Calculated properties

r²SCAN ΔSCF on r²SCAN+rVV10 geometries predicts that a Sn atom (in C4H12N2Sn; bonded to 2 N, and to 2 Cl of the surface) of reacted Sn(NMe2)4 (split into C4H12Cl2N2Sn (with Cl2 from the slab, with no bond to the surface) and 2 × C2H6N (on Si)) on Si(100)-(2×1), with one Cl on each dimer atom (coverage 0.85 per nm²) (remark: not checked against measurements; other products may be lower) has an initial-state part of the Sn 3d5/2 shift (relative to Sn bonded to 4 N in gaseous Sn(NMe2)4) of 2.10 eV. r²SCAN ΔSCF on r²SCAN+rVV10 geometries predicts that a Sn atom (bonded to 4 Cl, and to N of the surface) of intact adsorbed SnCl4 on β-Si$_{3}$N$_{4}$(0001) (6.0 NH$_{2}$/nm², 6.0 NH/nm²) (coverage 0.67 per nm²) (remark: not checked against measurements) has a Sn 3d5/2 CLS in the initial-state approximation, relative to Sn bonded to 4 Cl in an isolated SnCl$_{4}$ molecule of -2.00 eV.